{"formula": "CoAu3Al4", "sg": "P-3m1", "case": "fixed CoAu3Sn4 cell", "xc": "HSE12s+SOC", "theoretical energy band gap [eV]": 0.00}
{"formula": "TiGe3", "sg": "Cmcm", "xc": "optB88-vdW", "theoretical energy band gap [eV]": 0.00}
{"formula": "Na2La2AsCl5", "sg": "I4/mmm", "xc": "GW (G0W0@HSE06)", "theoretical energy band gap [eV]": 0.84}
{"formula": "Mn2MoN", "sg": "R3m", "case": "(11-20) in-plane biaxial strain of -2%", "xc": "HISS", "theoretical energy band gap [eV]": 0.00}